{"formula": "orthorhombic Ti2AuAg", "sg": "Pmm2, No. 25", "xc": "SCAN+rVV10", "remark": "doubtful: it includes the strain energy of another functional's geometry", "formation energy from the elements [eV per atom]": -0.36}
{"formula": "monoclinic C2H6Cd", "sg": "P2_1/c, No. 14", "xc": "rVV10", "formation energy from the elements [eV per atom]": -0.05}
{"formula": "hexagonal MoAl3", "sg": "P6_3/mmc, No. 194", "xc": "TM", "remark": "doubtful: it includes the strain energy of another functional's geometry", "formation energy from the elements [eV per atom]": -0.15}
{"formula": "tetragonal YBiS", "sg": "P4/nmm, No. 129", "xc": "rev-vdW-DF2", "formation energy from the elements [eV per atom]": -1.34}
{"formula": "tetragonal Rb2SnCl4I2", "sg": "I4/mmm, No. 139", "xc": "PBEsol", "formation energy from the elements [eV per atom]": -1.37}
{"formula": "monoclinic Pb3SnTe3S", "sg": "Cm, No. 8", "xc": "PET-OMAD-S (machine-learned potential)", "formation energy from the elements [eV per atom]": -0.38}
{"formula": "monoclinic Hg2Zn4S2Te3Se", "sg": "Cm, No. 8", "xc": "r2SCAN", "formation energy from the elements [eV per atom]": -0.50}
{"formula": "hexagonal CaPdO3", "sg": "P6_3mc, No. 186", "xc": "r2SCAN", "formation energy from the elements [eV per atom]": -1.51}
{"formula": "MgNSe3", "sg": "R-3", "xc": "HSE06+D3(BJ)", "remark": "doubtful: it includes the strain energy of another functional's geometry", "formation energy from the elements [eV per atom]": -0.06}
{"formula": "orthorhombic PtCuAl", "sg": "Imma, No. 74", "xc": "MACE-MPA-0 (machine-learned potential)", "formation energy from the elements [eV per atom]": -0.43}
{"formula": "tetragonal Sr4PBiO", "sg": "I4mm, No. 107", "xc": "MACE-MPA-0+D3(BJ) (machine-learned potential)", "formation energy from the elements [eV per atom]": -1.61}
{"formula": "cubic Cd3PbS4", "sg": "Pm-3m, No. 221", "xc": "LDA", "remark": "doubtful: it includes the strain energy of another functional's geometry", "formation energy from the elements [eV per atom]": -0.54}
{"formula": "rhombohedral B3Al5Sb7As", "sg": "R3m, No. 160", "xc": "r2SCAN", "formation energy from the elements [eV per atom]": 0.10}
{"formula": "monoclinic C16H28CuN2O2", "sg": "C2/c, No. 15", "xc": "r²SCAN+D3(BJ)", "formation energy from the elements [eV per atom]": -0.21}
{"formula": "hexagonal W3Pt2", "sg": "P6_3/mmc, No. 194", "xc": "PBEsol", "formation energy from the elements [eV per atom]": 0.74}
{"formula": "trigonal BiNi2F9", "sg": "P321, No. 150", "xc": "r2SCAN", "formation energy from the elements [eV per atom]": -2.11}